DFT results

| Crystal | Symmetry | Functional | Result |
|---|---|---|---|
| HfZr2Mn8Al | P3m1 | r²SCAN | average QTAIM charge of Hf 1.18 e; average QTAIM charge of Zr 1.19 e; average QTAIM charge of Mn -0.48 e; average QTAIM charge of Al 0.29 e |
| Ni7GaSb2As2 | I4/mmm | r²SCAN | perceptual lightness L* 83; CIELAB a* -1; b* coordinate in CIELAB colour space 4; CIELAB chroma C* 4 |
| Y4SnTeSe2 | P2/m | r2SCAN+rVV10 | tin electric field gradient (Vzz) -0.29 ×10²¹ V/m²; η of the EFG at Sn 0.58; tellurium electric field gradient (Vzz) 4.50 ×10²¹ V/m²; η of the EFG at Te 0.61 |
| Co3Si | Pm-3m | r²SCAN | magnetic moment per atom 1.11 μB/atom |
| NaNiP3O9 | R3 | r2SCAN+U | ab-plane hole mass 16 mₑ; hole effective mass along the c axis 24 mₑ |
| TlSn2Br6 | C2/m | r2SCAN+rVV10 | Br 4p electron count per atom (filled states) 5.3; band center ε_4p − EF of occupied Br states -2.68 eV |
| C6H5N5 | Cc | r2SCAN+rVV10 | bulk modulus 16.6 GPa |
| Ba2Sr6MnTi7O22 | Cmm2 | r2SCAN+U | Mn quadrupolar coupling constant CQ (absolute value) 119 MHz; highest zero-field quadrupole resonance frequency of the Mn nuclei 35.6 MHz |